Computed values

PBEsol run on Al3Zr2C4 in #194 finished: heat of formation = -0.53 eV/atom
MACE-MPA-0 (machine-learned potential) run on GeSiCSn in #156 finished: heat of formation = 0.42 eV/atom
PBE+U run on Ru4Mn3NaO12 in #204 finished: heat of formation = -1.67 eV/atom
PBEsol run on In2Ag2Au3Sb3 in #6 finished: heat of formation = 0.01 eV/atom
rev-vdW-DF2 run on MgGa2H8 in P-3m1 finished: heat of formation = 0.02 eV/atom
r2SCAN run on SiTi in #119 finished: heat of formation = -0.28 eV/atom [experiment: SiTi (orthorhombic, Pnma): formation enthalpy -39.2 kcal/mol, or -0.85 eV/atom]
PBEsol run on CoAgAl2 in P4/mmm, spins ferromagnetic finished: heat of formation = -0.35 eV/atom
PBE+D3 run on Ga3CuLa in #119 finished: heat of formation = -0.55 eV/atom
r2SCAN run on GeSb2S4 in #166 (remark: doubtful: it includes the strain energy of another functional's geometry) finished: heat of formation = -0.04 eV/atom
PBEsol run on Al2PAs in #25 finished: heat of formation = -0.50 eV/atom
revPBE run on GaAuFe2 in #123 finished: heat of formation = 0.04 eV/atom
PBE+U run on Mn4TbSrO7 in #9 finished: heat of formation = -2.50 eV/atom
PBE run on ZrSiC2 in P3m1 (remark: doubtful: it includes the strain energy of another functional's geometry) finished: heat of formation = -0.07 eV/atom
LAK run on Sc5YN6 in #10 (remark: doubtful: it includes the strain energy of another functional's geometry) finished: heat of formation = -2.02 eV/atom
r2SCAN run on Co6MgSi6 in #191 finished: heat of formation = -0.36 eV/atom
LDA run on TiHfPb2O6 in #99, input structure in space group P4mm finished: heat of formation = -2.72 eV/atom